Calculated properties

PBEsol on HSE06 geometries predicts that Be on Ga's site in β-Ga2O3 (space group C2/m) (charge 0, spin 1/2, on the Ga site with 4 O at a mean 1.84 Å, about Cs symmetry, nucleus: Ga with 4 O at 1.83 to 1.87 Å, 3.36 Å from the atom with the most spin, mean of 2 alike) has a ⁶⁹Ga quadrupolar coupling constant CQ of 21.3 MHz and a N↑ − N↓ in the atom's Voronoi cell of 0.000 electrons.
PBEsol on HSE06 geometries gives a complex of a Mg substitutional on Ga and a Zn substitutional on Ga in wurtzite gallium(III) nitride (space group P6₃mc, #186) (charge -1, spin 1/2, about C1 symmetry, nucleus: Ga with 4 N at 1.93 to 1.95 Å, 3.64 Å from the atom with the most spin) a ⁶⁹Ga quadrupolar coupling constant CQ of -5.79 MHz and a N↑ − N↓ in the atom's Voronoi cell of -0.001 electrons.